Relaxed structures from a DFT study of Na on Zn's site at the Te core of the 30° Shockley partial in ZnTe (F-43m)

They can include metastable forms and reference structures, such as a clean host or a free molecule. Learned potentials proposed many of the starting structures, and made any amorphous part.

The defect in the dipole's cell (NaTe288Zn287, charge -1), relaxed in r2SCAN:
576
Lattice="23.1802 -21.2111 1.0321 21.8721 21.2111 -1.1864 0 0 17.2967" pbc="T T T"
Te 11.881 10.127 -0.558
Zn 29.394 11.073 -0.528
Te 29.39 13.687 -0.492
Te 16.928 6.585 -0.388
Zn 26.93 7.53 -0.41
Te 19.41 10.124 -0.381
Te 26.91 10.16 -0.43
Zn 14.387 10.992 -0.449
Zn 21.905 11.016 -0.375
Te 14.414 13.664 -0.443
Te 21.916 13.663 -0.352
Zn 16.927 14.533 -0.365
Zn 24.416 14.566 -0.381
Zn 24.517 3.981 -0.264
Te 24.457 6.62 -0.348
Zn 19.419 7.469 -0.348
Te 24.444 17.204 -0.308
Zn 19.501 18.091 -0.264
Te 27.249 -0.451 -0.052
Zn 22.236 0.438 -0.072
Zn 29.675 0.51 -0.068
Zn 14.675 0.372 -0.014
Zn 19.901 -3.097 0.099
Te 17.434 -3.984 0.154
Zn 27.435 -3.104 0.152
Te 30.06 -7.493 0.293
Te 32.583 -3.913 0.28
Zn 12.465 -3.11 0.347
Zn 32.567 -6.611 0.378
Zn 10.028 -6.663 0.591
Zn 35.122 -3.14 0.649
Te 10.013 -4.07 0.667
Te 40.16 -4.018 0.742
Zn 5.08 -3.089 0.81
Te 42.806 -0.461 0.904
Te 35.362 -0.45 0.941
Te 5.057 -0.45 0.997
Zn 40.353 0.451 0.956
Zn 2.646 0.466 1.078
Zn 10.141 0.244 1.17
Te 40.55 3.094 1.176
Zn 5.527 3.96 1.304
Zn 35.696 4.102 1.328
Te 35.685 6.708 1.4
Zn 33.173 0.737 1.536
Te 10.581 2.954 1.49
Zn 8.11 7.462 1.538
Te 33.185 3.293 1.596
Zn 30.658 7.59 1.609
Te 30.657 10.201 1.618
Zn 13.116 3.803 1.722
Te 13.124 6.517 1.673
Te 28.198 6.651 1.747
Te 15.638 10.097 1.721
Zn 25.654 11.042 1.74
Zn 28.154 14.587 1.687
Zn 28.229 4.024 1.823
Te 20.701 6.603 1.821
Zn 15.621 7.42 1.758
Zn 23.184 7.497 1.811
Te 23.164 10.139 1.784
Zn 18.139 10.985 1.777
Te 18.166 13.646 1.796
Te 25.657 13.675 1.768
Zn 20.672 14.54 1.816
Te 18.285 3.065 1.878
Te 25.788 3.088 1.907
Zn 20.76 3.954 1.903
Te 20.715 17.191 1.89
Zn 23.227 18.098 1.87
Te 16.036 -0.472 2.137
Te 23.515 -0.453 2.104
Te 30.976 -0.437 2.121
Zn 18.481 0.418 2.079
Zn 25.971 0.452 2.087
Te 26.142 -18.1 2.296
Zn 21.189 -17.211 2.31
Te 21.182 -3.979 2.27
Te 28.739 -3.968 2.34
Zn 16.156 -3.104 2.312
Zn 23.66 -3.099 2.262
Te 21.258 -14.566 2.386
Te 28.757 -14.582 2.425
Zn 23.77 -13.684 2.374
Te 23.784 -11.031 2.395
Zn 26.291 -10.161 2.42
Zn 18.792 -10.137 2.426
Te 18.76 -7.503 2.401
Te 26.277 -7.501 2.381
Zn 21.246 -6.621 2.357
Zn 28.779 -6.638 2.437
Zn 31.244 -3.117 2.391
Zn 16.318 -13.645 2.471
Te 31.301 -11.064 2.531
Te 16.299 -11.022 2.503
Zn 13.766 -6.646 2.516
Te 13.719 -4.043 2.482
Zn 33.808 -10.196 2.619
Te 33.822 -7.507 2.564
Zn 11.291 -10.154 2.675
Te 11.283 -7.548 2.725
Zn 36.341 -6.674 2.746
Te 36.391 -3.998 2.814
Zn 8.787 -3.054 2.824
Te 6.295 -4.007 2.943
Zn 38.928 -3.131 2.909
Te 39.086 -0.467 3.104
Zn 6.478 0.363 3.091
Zn 36.662 0.507 3.128
Zn 44.032 0.455 3.096
Te 1.42 -0.459 3.219
Te 8.873 -0.512 3.303
Zn 39.358 4.014 3.352
Te 6.758 3.043 3.462
Te 36.849 3.126 3.464
Zn 34.437 7.578 3.587
Zn 9.351 3.777 3.663
Te 9.36 6.506 3.696
Zn 31.89 4.136 3.778
Te 31.931 6.735 3.755
Zn 11.861 7.409 3.813
Te 11.876 10.103 3.763
Zn 29.395 11.074 3.795
Te 29.394 13.688 3.831
Te 14.485 3.002 3.939
Te 16.926 6.579 3.934
Zn 26.93 7.531 3.913
Te 19.409 10.122 3.942
Te 26.911 10.16 3.893
Zn 14.381 10.978 3.872
Zn 21.904 11.016 3.947
Te 14.41 13.652 3.88
Zn 24.42 14.566 3.941
Te 29.495 3.127 3.991
Zn 16.958 3.914 4.011
Te 24.457 6.62 3.975
Zn 19.417 7.466 3.973
Te 21.919 13.663 3.971
Zn 16.923 14.526 3.958
Te 24.453 17.204 4.012
Te 22.054 3.079 4.079
Zn 24.518 3.981 4.058
Zn 19.498 18.086 4.064
Te 12.326 -0.565 4.212
Zn 22.237 0.438 4.245
Te 19.78 -0.457 4.253
Te 27.252 -0.451 4.267
Zn 14.722 0.333 4.311
Zn 29.678 0.51 4.254
Te 24.948 -3.977 4.44
Zn 19.906 -3.098 4.422
Te 22.396 -18.109 4.467
Zn 24.924 -17.216 4.464
Te 24.997 -14.562 4.539
Te 22.512 -7.503 4.523
Zn 25.005 -6.63 4.531
Te 17.44 -3.989 4.479
Zn 27.435 -3.103 4.474
Te 17.529 -14.564 4.618
Zn 20.032 -13.674 4.557
Zn 27.522 -13.7 4.581
Te 20.035 -11.032 4.582
Te 27.541 -11.033 4.592
Zn 22.534 -10.151 4.555
Te 30.058 -7.495 4.619
Zn 17.499 -6.62 4.566
Te 32.581 -3.915 4.604
Zn 30.056 -10.175 4.676
Zn 15.049 -10.148 4.681
Te 15.024 -7.53 4.671
Zn 32.565 -6.614 4.702
Zn 12.473 -3.095 4.668
Te 12.551 -11.022 4.819
Zn 10.029 -6.651 4.905
Te 10.012 -4.059 4.946
Zn 35.12 -3.142 4.973
Te 40.156 -4.024 5.067
Zn 5.093 -3.094 5.13
Te 42.793 -0.466 5.247
Te 5.153 -0.453 5.257
Te 35.359 -0.451 5.266
Zn 40.344 0.452 5.29
Zn 2.723 0.454 5.367
Te 40.547 3.094 5.503
Zn 5.545 3.95 5.622
Zn 35.695 4.101 5.654
Te 35.685 6.706 5.728
Zn 8.126 7.425 5.839
Zn 33.171 0.736 5.862
Te 10.678 2.956 5.892
Te 33.184 3.293 5.921
Zn 30.66 7.594 5.933
Te 30.658 10.206 5.942
Te 13.149 6.552 6.001
Te 15.648 10.111 6.045
Zn 28.154 14.578 6.011
Zn 13.171 3.863 6.059
Zn 28.231 4.027 6.146
Te 20.704 6.606 6.143
Te 28.2 6.655 6.07
Zn 15.645 7.44 6.083
Zn 23.187 7.499 6.134
Te 23.165 10.141 6.107
Zn 18.149 10.995 6.101
Zn 25.655 11.042 6.063
Te 18.173 13.654 6.12
Te 25.657 13.674 6.091
Zn 20.68 14.546 6.139
Zn 10.946 0.256 6.247
Te 18.294 3.069 6.198
Te 25.791 3.091 6.229
Zn 20.769 3.957 6.226
Te 20.729 17.196 6.213
Zn 23.244 18.105 6.192
Te 23.528 -0.452 6.417
Te 30.974 -0.436 6.446
Zn 18.518 0.427 6.403
Zn 25.981 0.455 6.406
Te 16.08 -0.478 6.458
Te 26.161 -18.107 6.616
Zn 21.186 -17.21 6.639
Te 21.189 -3.981 6.591
Zn 16.174 -3.11 6.643
Zn 23.666 -3.097 6.585
Te 21.254 -14.565 6.714
Te 28.763 -14.591 6.742
Zn 23.764 -13.681 6.702
Te 23.779 -11.028 6.721
Zn 26.285 -10.157 6.744
Te 18.766 -7.507 6.723
Te 26.274 -7.497 6.705
Zn 21.251 -6.623 6.68
Te 28.736 -3.963 6.664
Zn 31.242 -3.115 6.714
Zn 16.319 -13.653 6.795
Te 31.306 -11.091 6.843
Te 16.304 -11.033 6.827
Zn 18.795 -10.141 6.75
Zn 13.766 -6.649 6.843
Zn 28.775 -6.632 6.759
Te 13.728 -4.039 6.796
Zn 33.807 -10.205 6.938
Te 33.821 -7.514 6.886
Zn 11.291 -10.145 7
Te 11.28 -7.537 7.045
Zn 36.34 -6.679 7.068
Te 36.389 -4.002 7.137
Zn 8.786 -3.093 7.104
Zn 38.926 -3.134 7.233
Te 6.292 -4.017 7.267
Te 39.079 -0.469 7.433
Zn 6.497 0.414 7.377
Zn 44.073 0.451 7.411
Te 1.473 -0.452 7.521
Zn 36.657 0.507 7.454
Te 8.851 -0.563 7.56
Zn 39.357 4.015 7.68
Te 6.795 3.066 7.785
Te 36.849 3.125 7.79
Zn 34.435 7.585 7.912
Zn 9.395 3.81 8.017
Te 9.37 6.528 8.023
Zn 31.889 4.138 8.102
Te 31.93 6.737 8.079
Zn 11.873 7.424 8.143
Te 11.881 10.116 8.087
Zn 29.399 11.082 8.12
Zn 26.934 7.537 8.237
Te 26.916 10.166 8.217
Zn 14.387 10.987 8.197
Te 14.414 13.66 8.204
Te 29.402 13.697 8.157
Te 14.521 3.039 8.273
Te 29.494 3.129 8.315
Zn 16.999 3.932 8.344
Te 16.942 6.594 8.261
Te 24.462 6.626 8.298
Zn 19.431 7.478 8.298
Te 19.418 10.132 8.266
Zn 21.913 11.024 8.272
Te 21.927 13.671 8.295
Zn 16.928 14.531 8.282
Zn 24.43 14.575 8.265
Te 24.469 17.215 8.337
Te 22.063 3.085 8.403
Zn 24.525 3.987 8.381
Zn 19.505 18.089 8.384
Te 12.367 -0.51 8.534
Te 19.827 -0.458 8.561
Te 27.247 -0.448 8.595
Zn 14.792 0.386 8.603
Zn 22.274 0.445 8.564
Zn 29.674 0.512 8.58
Zn 19.919 -3.099 8.745
Te 22.407 -18.11 8.788
Zn 24.936 -17.221 8.782
Te 17.455 -3.996 8.803
Te 24.946 -3.973 8.767
Zn 27.434 -3.1 8.8
Te 17.528 -14.563 8.947
Te 25.001 -14.565 8.858
Zn 20.03 -13.671 8.885
Zn 27.524 -13.7 8.896
Te 20.035 -11.03 8.91
Te 27.542 -11.033 8.909
Zn 22.532 -10.147 8.883
Te 22.511 -7.5 8.851
Te 30.058 -7.492 8.934
Zn 17.508 -6.626 8.888
Zn 25.004 -6.626 8.857
Te 32.58 -3.914 8.926
Zn 12.458 -3.106 8.948
Zn 15.052 -10.16 9
Zn 30.056 -10.171 8.979
Te 15.035 -7.544 8.983
Zn 32.565 -6.612 9.021
Te 12.548 -11.014 9.146
Zn 10.04 -6.639 9.233
Te 10.004 -4.043 9.265
Zn 35.119 -3.141 9.296
Te 40.163 -4.019 9.39
Zn 5.111 -3.076 9.454
Te 35.355 -0.45 9.591
Te 42.81 -0.463 9.558
Te 5.205 -0.432 9.571
Zn 40.356 0.452 9.607
Zn 2.761 0.452 9.685
Te 40.553 3.094 9.825
Zn 5.552 3.959 9.942
Zn 35.694 4.103 9.978
Te 35.684 6.709 10.051
Zn 8.113 7.482 10.139
Zn 33.168 0.738 10.187
Te 10.693 2.988 10.243
Te 33.184 3.295 10.246
Te 13.159 6.568 10.328
Zn 30.661 7.597 10.258
Te 30.659 10.21 10.267
Zn 28.161 14.591 10.336
Zn 13.192 3.879 10.399
Te 28.2 6.657 10.395
Zn 15.655 7.453 10.409
Te 15.654 10.122 10.369
Te 23.173 10.149 10.432
Zn 18.155 11.002 10.425
Zn 25.662 11.05 10.388
Te 18.177 13.66 10.444
Te 25.665 13.683 10.417
Te 18.315 3.08 10.53
Zn 28.231 4.029 10.471
Te 20.716 6.617 10.468
Zn 23.197 7.507 10.459
Zn 20.684 14.551 10.462
Te 20.733 17.2 10.535
Zn 23.247 18.108 10.513
Zn 11.016 0.301 10.629
Te 25.79 3.093 10.556
Zn 20.785 3.969 10.552
Te 16.158 -0.468 10.727
Zn 18.581 0.438 10.7
Zn 25.975 0.456 10.739
Te 23.519 -0.448 10.758
Te 30.972 -0.436 10.77
Te 26.172 -18.104 10.936
Te 21.187 -3.975 10.923
Zn 23.665 -3.094 10.913
Zn 21.192 -17.211 10.959
Te 21.258 -14.566 11.037
Zn 23.769 -13.682 11.023
Te 23.783 -11.029 11.044
Te 26.276 -7.497 11.029
Zn 21.249 -6.618 11.009
Te 28.737 -3.965 10.987
Zn 16.171 -3.104 10.954
Zn 31.243 -3.116 11.038
Te 28.765 -14.579 11.058
Zn 16.318 -13.647 11.124
Zn 26.289 -10.157 11.065
Zn 18.794 -10.136 11.078
Te 18.764 -7.502 11.054
Zn 13.776 -6.657 11.142
Zn 28.778 -6.635 11.08
Te 13.731 -4.054 11.076
Te 31.302 -11.051 11.155
Te 16.302 -11.025 11.157
Te 33.824 -7.5 11.208
Zn 33.811 -10.187 11.259
Zn 11.288 -10.13 11.328
Te 11.28 -7.52 11.378
Zn 36.344 -6.67 11.391
Te 36.392 -3.995 11.46
Zn 8.806 -3.089 11.454
Te 6.304 -4.001 11.595
Zn 38.93 -3.13 11.555
Zn 6.524 0.449 11.719
Zn 44.078 0.453 11.727
Te 39.085 -0.466 11.751
Te 1.48 -0.448 11.829
Zn 36.66 0.508 11.775
Te 8.884 -0.545 11.88
Zn 39.359 4.015 12.001
Te 6.805 3.099 12.105
Te 36.851 3.127 12.112
Zn 34.436 7.586 12.234
Zn 9.392 3.939 12.333
Te 9.357 6.623 12.317
Zn 31.889 4.139 12.427
Te 31.931 6.739 12.403
Te 11.886 10.141 12.409
Zn 29.403 11.089 12.444
Zn 11.879 7.455 12.464
Te 26.919 10.17 12.542
Zn 14.393 11 12.521
Te 14.418 13.671 12.528
Te 29.408 13.707 12.482
Te 14.532 3.052 12.603
Te 29.494 3.129 12.64
Te 16.949 6.608 12.586
Te 24.462 6.626 12.625
Zn 19.438 7.485 12.622
Zn 26.935 7.539 12.562
Te 19.421 10.139 12.591
Zn 21.916 11.028 12.596
Te 21.927 13.675 12.619
Zn 16.932 14.537 12.606
Zn 24.429 14.579 12.589
Te 12.576 -0.56 12.671
Te 22.06 3.085 12.733
Zn 17 3.948 12.668
Zn 24.523 3.987 12.709
Te 24.465 17.219 12.662
Zn 19.506 18.092 12.706
Te 19.787 -0.448 12.918
Te 27.249 -0.45 12.922
Zn 14.911 0.404 12.874
Zn 22.244 0.443 12.904
Zn 29.675 0.511 12.906
Te 22.409 -18.109 13.11
Zn 24.937 -17.219 13.1
Te 17.438 -3.98 13.129
Te 24.947 -3.974 13.092
Zn 19.906 -3.09 13.071
Zn 27.436 -3.103 13.125
Te 25.005 -14.563 13.18
Zn 20.033 -13.671 13.207
Zn 27.528 -13.696 13.218
Te 20.037 -11.03 13.234
Te 27.544 -11.03 13.233
Zn 22.535 -10.148 13.206
Te 22.512 -7.5 13.175
Zn 17.497 -6.613 13.215
Zn 25.006 -6.628 13.181
Zn 12.482 -3.09 13.239
Te 17.53 -14.562 13.27
Zn 30.057 -10.165 13.308
Zn 15.049 -10.139 13.329
Te 15.022 -7.52 13.313
Te 30.059 -7.487 13.26
Zn 32.567 -6.609 13.348
Te 32.583 -3.911 13.251
Te 12.55 -11.012 13.466
Zn 10.039 -6.597 13.568
Te 10.008 -3.994 13.633
Zn 35.121 -3.139 13.62
Te 40.164 -4.015 13.713
Zn 5.105 -3.07 13.78
Te 42.81 -0.461 13.873
Te 5.195 -0.424 13.894
Te 35.359 -0.449 13.913
Zn 40.357 0.453 13.928
Zn 2.748 0.453 14.002
Te 40.553 3.095 14.148
Zn 5.537 3.964 14.26
Zn 35.695 4.103 14.3
Te 35.686 6.709 14.373
Na 10.575 0.2 14.536
Zn 33.171 0.738 14.51
Te 10.637 3.162 14.512
Zn 8.111 7.483 14.476
Te 33.185 3.294 14.569
Te 13.166 6.599 14.646
Zn 30.66 7.597 14.581
Te 30.659 10.209 14.591
Zn 13.143 3.91 14.695
Te 28.2 6.655 14.72
Zn 15.658 7.469 14.732
Te 15.657 10.135 14.694
Zn 18.158 11.007 14.749
Zn 25.653 11.04 14.712
Te 25.651 13.671 14.742
Zn 28.145 14.573 14.657
Zn 28.23 4.028 14.796
Te 20.705 6.608 14.795
Zn 23.188 7.499 14.785
Te 23.165 10.141 14.757
Te 18.177 13.664 14.769
Zn 20.683 14.553 14.787
Zn 23.24 18.112 14.839
Te 18.295 3.072 14.858
Te 25.79 3.091 14.881
Zn 20.768 3.959 14.88
Te 20.728 17.202 14.86
Te 16.045 -0.458 15.126
Te 23.516 -0.451 15.082
Te 30.975 -0.436 15.094
Zn 18.492 0.425 15.065
Zn 25.972 0.454 15.062
Te 21.182 -3.976 15.244
Zn 23.661 -3.097 15.237
Te 26.161 -18.104 15.259
Zn 21.192 -17.211 15.281
Zn 23.771 -13.682 15.346
Zn 21.246 -6.618 15.331
Te 28.739 -3.966 15.313
Zn 16.154 -3.094 15.283
Te 21.26 -14.565 15.359
Te 28.763 -14.576 15.383
Zn 16.318 -13.644 15.445
Te 23.785 -11.029 15.367
Zn 26.292 -10.159 15.391
Zn 18.793 -10.134 15.4
Te 18.761 -7.5 15.375
Te 26.278 -7.499 15.354
Zn 28.78 -6.636 15.409
Te 13.706 -4.01 15.425
Zn 31.244 -3.116 15.363
Te 16.301 -11.022 15.478
Te 31.302 -11.047 15.488
Te 33.825 -7.5 15.535
Zn 13.765 -6.617 15.48
Zn 33.812 -10.187 15.589
Zn 11.29 -10.135 15.645
Te 11.282 -7.525 15.694
Zn 36.344 -6.67 15.717
Te 36.393 -3.995 15.785
Te 6.273 -4.023 15.923
Zn 8.767 -3.1 15.876
Zn 38.93 -3.13 15.88
Zn 44.067 0.452 16.047
Te 39.086 -0.466 16.073
Zn 36.662 0.508 16.098
Te 1.468 -0.445 16.153
Zn 6.302 0.452 16.154
Zn 39.359 4.016 16.325
Te 8.602 -0.576 16.411
Te 6.752 3.093 16.436
Te 36.851 3.127 16.435
Zn 9.346 3.936 16.627
Zn 34.436 7.583 16.556
Te 9.339 6.618 16.67
Te 31.931 6.737 16.727
Zn 31.889 4.137 16.75
Zn 11.868 7.434 16.788
Te 14.481 3.026 16.903
Te 29.495 3.127 16.963
Zn 16.96 3.919 16.991
Te 22.054 3.079 17.057
Te 12.296 -0.588 17.182
Te 19.779 -0.456 17.239
Te 22.403 -18.11 17.435
Zn 24.931 -17.218 17.426
Te 24.946 -3.976 17.415
Te 25.005 -14.563 17.505
Zn 20.033 -13.671 17.53
Zn 27.53 -13.701 17.548
Zn 22.535 -10.149 17.529
Te 22.511 -7.501 17.497
Zn 17.496 -6.615 17.538
Zn 25.005 -6.63 17.505
Te 17.53 -14.561 17.593
Te 20.036 -11.03 17.556
Te 27.545 -11.034 17.561
Zn 30.058 -10.173 17.644
Zn 15.047 -10.138 17.649
Te 15.019 -7.519 17.635
Te 12.549 -11.016 17.787
